DFT results

Task: estimate the r2SCAN result for Ba5GeBr5 [C2/m].
Answer: bulk elastic modulus 20 GPa

Q: What does r2SCAN give for MnFe2Sn3 [Cmmm, orthorhombic]?
A: The bulk elastic modulus is 67 GPa.